When Fe3As2O8 in P-1, #2 ((001) biaxial strain, ε = -1%) is calculated with DFT (r2SCAN), the magnetic moment is 0.92 μB/atom. We ran MS-B86bl on Pt4Ag2InGa intermetallic in P4/mmm, #123 ((001) biaxial strain, ε = +1%) and found that its N(E) within ~0.4 eV of EF is 0.285 states/eV per atom. When the barium chromium sulfide BaCrS2 in P4/nmm, #129 (uudd state) is calculated with DFT (r2SCAN), the calculated E_gap is 0.25 eV. When Al5PAs2Sb2 in I-4m2, #119 (lattice fixed to that of Ga5PAs2Sb2) is calculated with DFT-PBEsol, the CBM effective mass is 0.19 mₑ. In experiments on WC (P-6m2), the bulk modulus is 383 GPa (ceramic, hot-pressed, 2.8 wt% W2C, about 1% porosity). When δ-WC is calculated with hybrid DFT (HSE06), the bulk modulus B0 is 426 GPa. We ran DFT-PBEsol on the iron nickel boride Fe2NiB3 in R32, #155 (lattice fixed to that of Fe2RuB3) and found that its N(E) within ~0.2 eV of EF is 0.621 states/eV per atom, its DOS spin polarization near EF is -34.19 %, its elastic stiffness coefficient c11 is 252.8 GPa, its elastic stiffness coefficient c12 is 153.1 GPa, its elastic stiffness coefficient c13 is 227.6 GPa and its elastic stiffness coefficient c33 is 206.7 GPa. We ran vdW-DF-C09 on the lithium calcium chloride LiCaCl3 in Cmc21, #36 (remark: doubtful: it includes the strain energy of another functional's geometry) and found that its E_f is -2.57 eV per atom. When MnPtS2 in R-3m is calculated with DFT (r2SCAN) (remark: doubtful: it relaxed to a cell whose proportions differ from the given one's by over 8%), the atomic volume is 17.4 Å3/atom. When GeSi2 in P-3m1, #164 is calculated with DFT-PBEsol (remark: doubtful: the gap is so narrow that the bands may be crossed or inverted), the calculated E_gap is 0.05 eV. When ScHf5 in Cm (at 1 GPa) is calculated with hybrid DFT (HSE06), the atomic volume is 22.7 Å3/atom. When Co4Au5 in I4/mmm is calculated with EAM (force field) (remark: doubtful: it relaxed to a cell whose proportions differ from the given one's by over 8%; without LO-TO splitting), the highest-frequency Γ mode without LO–TO splitting is 192 cm⁻¹. We ran vdW-DF2 on MgLaYAl intermetallic in F-43m, #216 and found that its N(E) within ~0.4 eV of EF is 0.790 states/eV per atom.